DFT results

- CaIrO3-type alumina (Cmcm), at p = 1.5 GPa: GLLB-SC calculated lowest direct bandgap 8.024 eV [experimental value: Al2O3 (sapphire, R-3c) at ambient pressure: band gap 9.0 eV]